Computed values

the elementary step CH3CH* + O* → CH2CH* + OH* on Rh(211) was studied in harmonic transition-state theory on RPBE//rev-vdW-DF2, where its log10 of the forward rate constant in s⁻¹ (200 °C, per site at unit coverages) equals -1.9, its log10 of the forward rate constant in s⁻¹ (300 °C, per site at unit coverages) equals 0.5, its log10 of the forward rate constant in s⁻¹ (400 °C, per site at unit coverages) equals 2.2 and its log10 of the backward rate constant in s⁻¹ (300 °C, per site at unit coverages) equals -1.0.

the surface reaction MoO2Cl2(ad) → MoOCl2(ad) + O(ad) on the Si termination of tetragonal MoSi2(112) in the presence of preadsorbed Si (16.9 atoms per nm²) (1.24 nm² cell) was studied in harmonic transition-state theory on r2SCAN+rVV10//rev-vdW-DF2 (remark: the same calculation in rev-vdW-DF2 missed its lab check on clean surfaces' barriers; the surface itself rearranges; the layer rearranges into a lower form than its reference; the layer has a lower arrangement that the search missed; the saddle has no imaginary mode on a rigid slab; counts from the reactant's rearranged layer; the top may be too high, as its layer is in a higher form than the reactant's; the saddle is mainly another motion than the bond's breaking; may be too fast, as any rise to the separated fragments isn't counted; further bonds break past the saddle), where its log10 of the forward rate constant in s⁻¹ (200 °C) equals 10.5, its log10 of the forward rate constant in s⁻¹ (300 °C) equals 10.6 and its log10 of the forward rate constant in s⁻¹ (400 °C) equals 10.7.

Within harmonic transition-state theory on rev-vdW-DF2, the reaction NBN* → BN* + N* on Ru(0001) (remark: this method missed its lab check on barriers) is found to have a log10 of the forward rate constant in s⁻¹ (200 °C) of 0.4, a log10 of the forward rate constant in s⁻¹ (300 °C) of 2.6, a log10 of the forward rate constant in s⁻¹ (400 °C) of 4.2 and a log10 of the backward rate constant in s⁻¹ (300 °C, per site at unit coverages) of -0.8.

the dissociation of adsorbed CH2C into adsorbed CHC and adsorbed H on the Ru/Si-terminated (110) surface of CsCl-type RuSi was studied in harmonic transition-state theory on rev-vdW-DF2 (remark: this method missed its lab check on barriers), where its log10 of the forward rate constant in s⁻¹ (200 °C) equals -0.5, its log10 of the forward rate constant in s⁻¹ (300 °C) equals 2.0, its log10 of the forward rate constant in s⁻¹ (400 °C) equals 3.7 and its log10 of the backward rate constant in s⁻¹ (300 °C, per site at unit coverages) equals 7.4.

the reaction Rh(acac)3* → Rh(CH3C(O)CC(CH3)O)(acac)2* + H* on Al/Rh-terminated RhAl(110) (acac: acetylacetonate) was studied in harmonic transition-state theory on rev-vdW-DF2 (remark: this method missed its lab check on barriers), where its log10 of the forward rate constant in s⁻¹ (200 °C) equals 5.4, its log10 of the forward rate constant in s⁻¹ (300 °C) equals 6.8, its log10 of the forward rate constant in s⁻¹ (400 °C) equals 7.7 and its log10 of the reaction probability per collision from the gas (300 °C) equals -4.8.

Within harmonic transition-state theory on rev-vdW-DF2, WH* → W* + H* on W(110) (remark: this method missed its lab check on barriers) is found to have a log10 of the forward rate constant in s⁻¹ (200 °C) of 11.9, a log10 of the forward rate constant in s⁻¹ (300 °C) of 12.1, a log10 of the forward rate constant in s⁻¹ (400 °C) of 12.3 and a log10 of the backward rate constant in s⁻¹ (300 °C, per site at unit coverages) of 10.0.

the reaction CoCp(CO)2* → Co(CO)2* + (Cp)* on Co/Si-terminated CoSi2(110) was studied in harmonic transition-state theory on rev-vdW-DF2 (remark: this method missed its lab check on barriers; it probably has a faster way to split), where its log10 of the forward rate constant in s⁻¹ (200 °C) equals 10.1, its log10 of the forward rate constant in s⁻¹ (300 °C) equals 10.8, its log10 of the forward rate constant in s⁻¹ (400 °C) equals 11.2, its log10 of the backward rate constant in s⁻¹ (300 °C, per site at unit coverages) equals 5.9 and its log10 of the reaction probability per collision from the gas (300 °C) equals 0.0.

Within harmonic transition-state theory on optB88-vdW//rev-vdW-DF2, the reaction Ru(Me-amd)2* + H* → Ru(Me-amd)* + HMe-amd* on Al-terminated RuAl(100) (HMe-amd: N,N'-dimethylacetamidine, Me-amd: N,N'-dimethylacetamidinate) (remark: the same calculation in rev-vdW-DF2 missed its lab check on barriers; only an estimate, as no saddle converged) is found to have a log10 of the forward rate constant in s⁻¹ (200 °C, per site at unit coverages) of -7.9, a log10 of the forward rate constant in s⁻¹ (300 °C, per site at unit coverages) of -4.1, a log10 of the forward rate constant in s⁻¹ (400 °C, per site at unit coverages) of -1.4 and a log10 of the backward rate constant in s⁻¹ (300 °C, per site at unit coverages) of 2.0.

Within harmonic transition-state theory on r2SCAN+rVV10//rev-vdW-DF2, the decomposition SiH2I* → SiHI* + H* over Si-terminated IrSi(011), indexed with b < a < c (remark: the same calculation in rev-vdW-DF2 missed its lab check on barriers) is found to have a log10 of the forward rate constant in s⁻¹ (200 °C) of 10.7, a log10 of the forward rate constant in s⁻¹ (300 °C) of 11.2, a log10 of the forward rate constant in s⁻¹ (400 °C) of 11.5 and a log10 of the backward rate constant in s⁻¹ (300 °C, per site at unit coverages) of 8.0.

the reaction Ir(C2H4)(acac)* → Ir(acac)* + C2H4* on Ir(211) (acac: acetylacetonate) was studied in harmonic transition-state theory on rev-vdW-DF2 (remark: this method missed its lab check on barriers; DFT didn't follow the whole path), where its log10 of the forward rate constant in s⁻¹ (200 °C) equals 9.9, its log10 of the forward rate constant in s⁻¹ (300 °C) equals 10.4, its log10 of the forward rate constant in s⁻¹ (400 °C) equals 10.7 and its log10 of the backward rate constant in s⁻¹ (300 °C, per site at unit coverages) equals 7.5.

Within harmonic transition-state theory on RPBE//rev-vdW-DF2, dissociation of adsorbed SiClI3 into SiI3* and Cl* on Si-terminated C54 TiSi2(111) (remark: only an estimate, as no saddle converged; the reactant is unbound in this method, so this means little) is found to have a log10 of the forward rate constant in s⁻¹ (200 °C) of 7.9, a log10 of the forward rate constant in s⁻¹ (300 °C) of 8.7 and a log10 of the forward rate constant in s⁻¹ (400 °C) of 9.2.

the reaction CHNH2* → NH2* + CH* on Al/Sc-terminated Al3Sc(111) was studied in harmonic transition-state theory on optB88-vdW//rev-vdW-DF2 (remark: the same calculation in rev-vdW-DF2 missed its lab check on barriers), where its log10 of the forward rate constant in s⁻¹ (200 °C) equals 4.0, its log10 of the forward rate constant in s⁻¹ (300 °C) equals 5.7, its log10 of the forward rate constant in s⁻¹ (400 °C) equals 7.0 and its log10 of the backward rate constant in s⁻¹ (300 °C, per site at unit coverages) equals 0.1.

N(CH3)2* decomposition to CH3N* + CH3* on an Al-terminated γ-TiAl(110) slab was studied in harmonic transition-state theory on optB88-vdW//rev-vdW-DF2 (remark: the same calculation in rev-vdW-DF2 missed its lab check on barriers), where its log10 of the forward rate constant in s⁻¹ (200 °C) equals -5.1, its log10 of the forward rate constant in s⁻¹ (300 °C) equals -1.8, its log10 of the forward rate constant in s⁻¹ (400 °C) equals 0.5 and its log10 of the backward rate constant in s⁻¹ (300 °C, per site at unit coverages) equals -9.2.

COH* → CO* + H* on the Si-terminated tetragonal WSi2(112) surface was studied in harmonic transition-state theory on rev-vdW-DF2 (remark: this method missed its lab check on barriers), where its log10 of the forward rate constant in s⁻¹ (200 °C) equals 6.9, its log10 of the forward rate constant in s⁻¹ (300 °C) equals 7.9 and its log10 of the forward rate constant in s⁻¹ (400 °C) equals 8.7.

the reaction SiI* → I* + Si* on Si-terminated PtSi(011) (axes b < a < c) was studied in harmonic transition-state theory on optB88-vdW//rev-vdW-DF2 (remark: the same calculation in rev-vdW-DF2 missed its lab check on barriers), where its log10 of the forward rate constant in s⁻¹ (200 °C) equals 11.6, its log10 of the forward rate constant in s⁻¹ (300 °C) equals 11.8, its log10 of the forward rate constant in s⁻¹ (400 °C) equals 11.9 and its log10 of the backward rate constant in s⁻¹ (300 °C, per site at unit coverages) equals 9.6.

Within harmonic transition-state theory on RPBE//rev-vdW-DF2, the reaction Ni(Me-amd)2* + H* → Ni(Me-amd)* + HMe-amd* on Ni-terminated δ-Ni2Si(100) (axes b < a < c) (HMe-amd: N,N'-dimethylacetamidine, Me-amd: N,N'-dimethylacetamidinate) (remark: the saddle is only one stage's, and another may be higher; the barrier may be far too high, as the path may not begin at the reactant's lowest pose; DFT didn't follow the whole path) is found to have a log10 of the forward rate constant in s⁻¹ (200 °C, per site at unit coverages) of 5.4, a log10 of the forward rate constant in s⁻¹ (300 °C, per site at unit coverages) of 6.8, a log10 of the forward rate constant in s⁻¹ (400 °C, per site at unit coverages) of 7.7 and a log10 of the backward rate constant in s⁻¹ (300 °C, per site at unit coverages) of 2.8.